Simulation summary

AgAlGeTe4 in I-4, temperature: 600, bands: hse06, carriers: holes, doping: 19; AMSET without the carriers' screening of phonons (r2SCAN's bands fitted to HSE06's, with spin-orbit coupling); Seebeck coefficient with 10¹⁹ holes per cm³ at 600 K by AMSET 264 μV/K; peak power factor with holes at 600 K by AMSET 11.8 μW/(cm K²); peak power factor with holes at 600 K by AMSET along the best axis 11.9 μW/(cm K²); ratio of the best axis's peak power factor with holes at 600 K by AMSET to the worst axis's at that doping 1.0; peak figure of merit with holes at 600 K for an assumed lattice 0.39
Ba6N2Se3 in R-3c, temperature: 600, bands: hse06, carriers: holes, doping: 19; AMSET without the carriers' screening of phonons (r2SCAN's bands fitted to HSE06's, with spin-orbit coupling); Seebeck coefficient with 10¹⁹ holes per cm³ at 600 K by AMSET 550 μV/K; peak power factor with holes at 600 K by AMSET 2.2 μW/(cm K²); peak power factor with holes at 600 K by AMSET along the best axis 4.0 μW/(cm K²); ratio of the best axis's peak power factor with holes at 600 K by AMSET to the worst axis's at that doping 3.0; peak figure of merit with holes at 600 K for an assumed lattice 0.13
ordered Hg0.5Cd0.5Te in I-42d, temperature: 600, bands: hse06, carriers: holes, doping: 19; AMSET without the carriers' screening of phonons (r2SCAN's bands fitted to HSE06's, with spin-orbit coupling); Seebeck coefficient with 10¹⁹ holes per cm³ at 600 K by AMSET 362 μV/K; peak power factor with holes at 600 K by AMSET 12.4 μW/(cm K²); peak power factor with holes at 600 K by AMSET along the best axis 12.4 μW/(cm K²); ratio of the best axis's peak power factor with holes at 600 K by AMSET to the worst axis's at that doping 1.0; peak figure of merit with holes at 600 K for an assumed lattice 0.51
Y4NiRh3BiTe3 in R3m, temperature: 600, bands: hse06, carriers: holes, doping: 19; AMSET without the carriers' screening of phonons (r2SCAN's bands fitted to HSE06's, with spin-orbit coupling); Seebeck coefficient with 10¹⁹ holes per cm³ at 600 K by AMSET 262 μV/K; peak power factor with holes at 600 K by AMSET 31.3 μW/(cm K²); peak power factor with holes at 600 K by AMSET along the best axis 32.6 μW/(cm K²); ratio of the best axis's peak power factor with holes at 600 K by AMSET to the worst axis's at that doping 1.1; peak figure of merit with holes at 600 K for an assumed lattice 0.89
CaPb4Te5 in I4/m, temperature: 600, bands: hse06, carriers: holes, doping: 19; AMSET without the carriers' screening of phonons (r2SCAN's bands fitted to HSE06's, with spin-orbit coupling); Seebeck coefficient with 10¹⁹ holes per cm³ at 600 K by AMSET 388 μV/K; peak power factor with holes at 600 K by AMSET 24.7 μW/(cm K²); peak power factor with holes at 600 K by AMSET along the best axis 25.1 μW/(cm K²); ratio of the best axis's peak power factor with holes at 600 K by AMSET to the worst axis's at that doping 1.1; peak figure of merit with holes at 600 K for an assumed lattice 0.97
BiScTe3 in C2/c, temperature: 600, bands: hse06, carriers: holes, doping: 19; AMSET without the carriers' screening of phonons (r2SCAN's bands fitted to HSE06's, with spin-orbit coupling); Seebeck coefficient with 10¹⁹ holes per cm³ at 600 K by AMSET 430 μV/K; peak power factor with holes at 600 K by AMSET 8.1 μW/(cm K²); peak power factor with holes at 600 K by AMSET along the best axis 9.6 μW/(cm K²); ratio of the best axis's peak power factor with holes at 600 K by AMSET to the worst axis's at that doping 1.5; peak figure of merit with holes at 600 K for an assumed lattice 0.36